Computed values

Task: estimate the HSE result for ordered InP0.5As0.5 [P-4m2] (under an applied pressure of 1 GPa).
Answer: computed band gap 1.1 eV

Task: estimate the GW (G0W0 from PBE) result for ordered Ga0.5Al0.5P0.5Sb0.5 [P3m1].
Answer: computed band gap 0.8 eV

Q: What does GGA-PBEsol give for Fe6ZrSi6 [Cmmm]?
A: The computed band gap is 0.0 eV.

Task: estimate the GGA-PBEsol result for monoclinic soda ash (+1.2% equibiaxial strain in (001)).
Answer: computed band gap 3.7 eV

Task: estimate the GGA-PBEsol result for VNF [Cmmm] (remark: not the ground state).
Answer: computed band gap 0.0 eV

Task: estimate the HSE06@PBE result for lead(II) fluoride [P41212].
Answer: computed band gap 5.5 eV
Experiment gives PbF2 (CaF2 type, Fm-3m) a band gap of 5.0 eV (approximate).

Task: estimate the GGA-PBEsol result for MoTaN2 [P-3m1] (-1.6% equibiaxial strain in (10-10)).
Answer: computed band gap 0.0 eV

Q: What does HSE06@PBE give for In2AlAs3 [Cm] (Cm order)?
A: The computed band gap is 0.7 eV.